First-principles data

r²SCAN+SOC run on TaTi₂Se₆, substitutional P impurity at the Se site (next to 3 Ti) in a sheet, with 8.33% phosphorus finished: work function = 5.21 eV
r²SCAN+rVV10 run on In₃GaSe₃S in Pm, #6 finished: lowest optical phonon at the zone centre (negative if imaginary) = 45.96 cm⁻¹
DFT (PBE) run on eulytine (Bi₄Si₃O₁₂), neutral Si-site vacancy, cell size N_atoms = 38 finished: net spin moment of the cell = 3.986 μB, largest spin moment on one atom = 0.414 μB
PET-MAD-S 1.6 (machine-learned potential) run on SrCaCu₂Sb₂ in P3̄m1, #164, (112̄0) facet, thickness t = 9.0 Å finished: surface energy = 0.87 J/m2
DFT (PBEsol) run on YAuSn in P6₃mc, #186, neutral antisite Y on the Au sublattice, cell size N_atoms = 36 finished: density of states within about 0.4 eV of the Fermi level = 0.308 states/eV per atom
r²SCAN+rVV10 run on mackinawite (FeS), nanosheet, 1 ML finished: work function = 4.99 eV
DFT (PBE) run on TaW2 in Fmmm, (001) surface, 13.6 Å film finished: mean distance to the nearest neighbour = 2.736 Å, distance between the film's outermost nuclei = 11.27 Å, shortest distance between two atoms = 2.722 Å
r2SCAN meta-GGA run on K₂PtF₆ in P3̄, #147, neutral H interstitial, vs. pure elements, 27 atoms/cell (remark: doubtful: it includes the strain energy of another functional's geometry) finished: formation energy = 0.29 eV
WC run on ZnO in P4₂/mnm, #136, (100) facet, thickness t = 8.3 Å finished: ionization energy = 5.48 eV; vs experiment: ZnO (P63mc): ionisation energy = 7.82 eV (photothreshold)
DFT (PBEsol) run on MnZnSe₂ in P3̄m1, #164 finished: formation energy = -0.31 eV/atom
PET-OMat-S (machine-learned potential) run on CaCu5-type LaCu5 in P6/mmm finished: formation energy = -0.16 eV/atom; vs experiment: formation enthalpy = -75.7 kJ/mol, or -0.131 eV/atom (298 K)
PW91 run on Ti₂Sn₂S₄TeSe₃, nanosheet (remark: doubtful: it includes the strain energy of another functional's geometry) finished: energy of mixing from TiSnS2Se2 and TiSnS2Te2 as such sheets = 2.818 meV/atom